compound & symmetry & case & method & remark & result \\
\hline
monoclinic NbAs2 & C2/m & point defect W_Nb, on 1 of 16 sublattice sites & r2SCAN meta-GGA & doubtful & substitution energy 1.5 eV \\
Nb2Pd & Fmmm & (100) surface, 9.0 Å film & r2SCAN meta-GGA & - & surface energy γ 2.5 J/m^2 \\
Rh3Pd & P4/mmm & (110) surface, 5.7 Å film & DFT (PBEsol) & - & work function 5.1 eV \\
tetragonal TaIrRhZn & I-4m2 & point defect Ga_Zn, x_Ga = 20% & PBEsol+DMFT & - & highest long-lived on-site d-electron moment in the paramagnetic (PM) phase 0.038 Bohr magnetons; instantaneous d-shell moment (maximum over sites) 1.193 Bohr magnetons \\
Sn4GeS4Se6 & Cm & - & r2SCAN+D3(BJ) & - & ΔHf -0.4 eV/atom \\
rhombohedral Sc8SiAs3Te4 & R-3m & point defect Cl_Te (site 1 of 2), on 1 of 8 sublattice sites & r2SCAN meta-GGA & - & electronic density of states near the Fermi level (within about 0.4 eV) 0.433 states/eV per atom \\
rhombohedral Sc2Ni2BiSb & R3m & neutral point defect Sb_Sc (10-fold site), supercell size: 24 atoms, reference: pure elements & PET-OMat-S (machine-learned potential) & - & E_form 3.0 eV \\
LaFe2 & Fd-3m & neutral La vacancy, 24-atom cell & HSE06 hybrid DFT & - & electronic density of states near the Fermi level (within about 0.4 eV) 0.591 states/eV per atom; spin polarization ratio near the Fermi energy -47.91 %; largest local spin magnetic moment μ_spin 2.893 Bohr magnetons \\